First-principles data

compound  space group  case  functional  remark  result  experiment
hafnium disilicide  Cmcm, #63  complex of one Si atom on an Hf site and one Hf vacancy  r2SCAN  not checked against measurements; a lower path may exist  ΔVm (c axis) 10.7 Å3; Vineyard attempt frequency along c 13 THz; magnitude of the imaginary frequency at the saddle point along c 1.8 THz  -
InGaZnO4 with an amorphous structure  -  14 non-hydroxyl O atoms (those within 4 Å of the defect) at interstitial H (charge -1; as a hydroxyl; nearest metals Zn at 2.4 Å, Ga at 2.5 Å, Ga at 2.5 Å, In at 2.7 Å and Zn at 3.2 Å)  r2SCAN  not checked against measurements; a learned potential made the glass; metals trap two of the electrons, and in HSE06 such forms are almost never as stable as charge +1; includes a lasting rearrangement of the glass; without the cell's charged background, about 0.2 eV higher per unit of positive charge  average initial-state O 1s core-level binding energy shift relative to the same atoms in the defect-free structure 0.02 eV  -
β-silicon nitride  -  -  optB88-vdW//rev-vdW-DF2  has imaginary modes; on a k-mesh that can miss the band edges  computed band-gap energy 4.4 eV  Si3N4 (amorphous): band gap 5.0 eV (stoichiometric)
isolated system of one neutral vanadium atom and one neutral germanium atom  -  lowest state found, referenced to the free atoms  scalar-relativistic Hartree-Fock  not checked against measurements  two-body interaction energy at 1.2 Å separation 45.11 eV; two-body interaction energy at 1.3 Å separation 30.08 eV; two-body interaction energy at 1.4 Å separation 19.91 eV; two-body interaction energy at 1.5 Å separation 13.28 eV; two-body interaction energy at 1.6 Å separation 8.895 eV; two-body interaction energy at 1.8 Å separation 3.932 eV  -
Ni adatom on a freestanding 2H-MoTe2 monolayer  -  -  HSE06  the same atoms are lower as another defect; not checked against measurements  binding energy of the free neutral atom to the sheet (positive if bound) 1.68 eV  -
W(110) (clean surface)  -  reaction HfCl4 → HfCl3* + Cl* at a full inhibitor layer of 2,2,6,6-tetramethyl-3,5-heptanedione (enol) (bound by Hthd → C11H19O2* + ½ H2; 1.3 per nm²), 1.48 nm² supercell, gas pressure 10 Pa  transition-state theory on r²SCAN+rVV10  not checked against measurements; from a constrained structure, not a true saddle; the top may be a constrained point on the way into the layer; with estimated vibrations  Ea(from adsorbed state, 250 °C) in the Arrhenius rate law 0.73 eV; log10 of the forward prefactor in s⁻¹ at 250 °C, with the adsorbed state as the initial state 12.1; log10 of the rate constant from the adsorbed state in s⁻¹ at 250 °C 5.1; log10 of the backward rate constant (s⁻¹) at 250 °C -2.6; log10 of the reaction probability per surface collision at 250 °C -7.2  -
reactant complex of the gas-phase oxidative addition Rh(acac) + N2H4 → Rh(acac)(NH2)2  -  triplet; acac: acetylacetonate  ωB97M-V//ωB97X-D3(BJ)  not checked against measurements; a ground state's spin is unsure  relative enthalpy at 298 K (vs. separated reactants) -119.8 kJ/mol  -
Ru(0001)-(2×2)-O surface (0.25 ML, hcp sites)  -  reaction MoO2Cl2 → MoO2Cl* + Cl* (dissociative adsorption), 1.01 nm² surface cell  rev-vdW-DF2//r²SCAN+rVV10  not checked against measurements  ΔE_rxn from the separated reactants to the product -2.00 eV; reaction energy at the most stable site found, from separated reactants to product -2.25 eV  -
amorphous Al2O3 with 7.2 OH per nm²  -  reaction O-H* + MoCl5 → O-MoCl4* + HCl at a full inhibitor layer of CF3C2H4SH (bound by CF3C2H4SH + OH* → C3H4SF3* + H2O; 2.7 per nm²), less one molecule per cell,, 1.11 nm² cell  r²SCAN+rVV10  an unconfirmed saddle; one patch of a glass that a learned potential made; the slab has a lower form  Bader charge of the reacting O atom at the transition state -1.28 e; Bader charge of the reacting H atom at the transition state 0.51 e; Bader charge of the reacting Mo atom at the transition state 2.10 e; Bader charge of the reacting Cl atom at the transition state -0.55 e  -
reaction Al(CH3CH(CH2)CH3)3Br* + TiBr3* → Al(CH3CH(CH2)CH3)2Br* + Ti(CH3CH(CH2)CH3)Br3* on Al-terminated γ-TiAl(110)  -  -  rev-vdW-DF2  this method puts whole depositions too far uphill  reaction energy at infinite separation of the adsorbed species -0.54 eV  -
amorphous In-Ga oxide (In:Ga = 1:2)  -  O atom (bonded to 1 In and 2 Ga; 3.34 Å from the defect) at an O vacancy (charge 0; the missing O was bonded to 2 In and 2 Ga; nearest metals Ga at 1.8 Å, In at 1.8 Å, Ga at 2.2 Å, In at 2.8 Å and Ga at 3.5 Å)  r2SCAN  not checked against measurements; a learned potential made the glass; includes a lasting rearrangement of the glass; with the core hole its sign may differ  initial-state O 1s core-level shift (CLS) from the mean O binding energy in the defect-free film -0.50 eV; defect-induced initial-state shift in the O 1s binding energy of the same atom -0.25 eV  -
gas-phase dissociation Te(NHMe)2⁻ → Te(NHMe)⁻ + NHMe  -  -  ωB97M-V//ωB97X-D3(BJ)  not checked against measurements  dissociation energy at 0 K 0.65 eV  -
gas-phase dissociative electron attachment e⁻ + MoCpBr2 → MoCpBr⁻ + Br  -  -  B2GP-PLYP-D3(BJ)//ωB97X-D3(BJ)  not checked against measurements  thermodynamic threshold energy at 0 K 2.24 eV  -
otherwise H-terminated Si(001)-2×1  -  band of the antisymmetric C-H stretch of CH3 bonded to Si (2 modes per cell) at the reacting site after the step SiH3CH3(g) → SiH2CH3* + H* (at the two atoms of one dimer (bare Ge and bare Ge)), cell area 2.4 nm²  PBEsol  not checked against measurements; the product may have lower forms  absolute IR intensity A per cell (E-field perpendicular to the surface) 1.2 km/mol  -
the aqueous oxidation of the Ge-Ge bond of Ge(GeH3)F2-GeH3 (a cluster model of germanium) by H2O2  -  3 further explicit waters, etchant at 1 mol/L, multistep oxidation  r²SCAN-D4/SMD//B3LYP-D4  this method missed its lab check; ωB97M-V's barriers for Ge and SiGe are far above those from measured etch rates  free energy of activation ΔG_act (25 °C, max. rise from reactants or any prior minimum) 69.1 kJ/mol; log10 of the Eyring rate constant per bond (s⁻¹) at 25 °C and 1 M etchant 0.7  -
a free-standing (001) film of 6 cation layers cut from polar orthorhombic (Pca21) HfO2  -  polar axis c, with 1 × (O replaced by 2 Cl) on each face per 26 Å² cell, faces named by its polarization as cut  PBEsol on r²SCAN+rVV10 geometries  not checked against measurements; the film left that phase as it relaxed, and what it became depends on the search; rough, as the bare film leaves this phase  ΔE per O → 2 Cl exchange vs. the bare slab (HCl in, H2O out, negative if favorable) -0.684 eV  -
t-phase Hf0.5Zr0.5O2 (P42/nmc) with 3.12% Ca (cation-site basis) and 1.56% compensating O vacancies (O-site basis)  -  coherent with the (001) plane of the polar phase at -2% biaxial strain, in its own most stable orientation, one SQS supercell (Zr16Hf15CaO63)  LDA  not checked against measurements  short lattice constant of the pseudocubic cell 4.901 angstrom; length of the middle pseudocubic axis 5.095 angstrom; pseudocubic long-axis length 5.120 angstrom  -
amorphous SiO2 with a methylated surface, used as a model of SiOCH, having 2.8 Si-CH3 and 1.4 OH per square nanometer  -  reaction C-H* + RuO4 → C-(RuO4·H)* at a full inhibitor layer of butyl(dimethylamino)dimethylsilane (bound by SiMe2(nBu)(NMe2) + H* → SiC6H15* + C2H7N; 0.7 per nm²), 1.45 nm² supercell, gas pressure 10 Pa  transition-state theory on HSE06-D3(BJ)//r²SCAN+rVV10  not checked against measurements; one patch of a glass that a learned potential made; the slab may have a lower form; with estimated vibrations  log10 of the rate constant from the adsorbed state in s⁻¹ at 250 °C 0.4  -
adsorbed acetylacetonato complex MoO2(acac) on Mo(110)  -  acac: acetylacetonate  rev-vdW-DF2  -  shortest Mo-Mo bond length at the adsorbate/surface interface 2.53 angstrom; smallest bond length between H of the adsorbate and Mo of the surface 2.09 angstrom; smallest bond length between C of the adsorbate and Mo of the surface 2.26 angstrom; smallest bond length between O of the adsorbate and Mo of the surface 2.08 angstrom; longest carbon-carbon bond length in the adsorbate 1.51 angstrom; longest Mo–O bond in the adsorbed species 2.12 angstrom  -
SiI/Mo3Si(110) (Si-terminated)  -  -  optB88-vdW//rev-vdW-DF2  the same calculation in rev-vdW-DF2 missed its lab check  formation energy relative to SiH4(g), HI(g) and H2(g) -1.51 eV  -
aqueous cleavage of the Si-O bond of Si(OH)3-OSO2OH (a cluster model of SiO2 in sulfuric acid) by water  -  +3 explicit H2O, pure H2O, associative  ωB97M-V/C-PCM//B3LYP-D4  this method missed its lab check; the change with temperature is unreliable  decadic logarithm of the Eyring–Polanyi rate per bond in s⁻¹ at 80 °C in neat water 7.7; decadic logarithm of the Eyring–Polanyi rate per bond in s⁻¹ at 160 °C in neat water 8.3  -
the third transition state in the aqueous cleavage of the Zr-O bond of Zr(OH)3-OZr(OH)3 (a cluster model of ZrO2) by H3PO4  -  3 further explicit waters, etchant at 1 mol/L, a path on which the metal first binds the new group; at this point: 2 H transfers  ωB97M-V/SMD//B3LYP-D4  -  Zr-O WBO (bond to leaving group) 0.70; IAO partial charge of the central Zr 1.73 e; IAO partial charge of the leaving oxygen atom -0.84 e  -
bare AlN(10-10)  -  surface Al atom (bonded to 3 N, and to C of the adsorbate; 0.1 Å above the adsorbate-free surface's top heavy atom) beside reacted AlMe3 (split into C2H6Al (on Al and N) and CH3 (on Al)), coverage 1.08 per nm²  r²SCAN+rVV10  other products may be lower  smallest bond length d(Al–N) 1.89 angstrom; Al-N bond length (max) 1.93 angstrom; length of the Al-C bond to the adsorbed species 1.99 angstrom  -
antipolar Pbca-Hf0.5Zr0.5O2 with 12.5% of the host cations replaced by ytterbium and 3.12% of the oxygen sites left vacant to compensate  -  σ = 0, single SQS configuration, Hf14Zr14Yb4O62  HSE06 on r²SCAN+rVV10 geometries  not checked against measurements; 4f levels left out  computed band-gap energy (counting any defect levels) 5.3 eV  -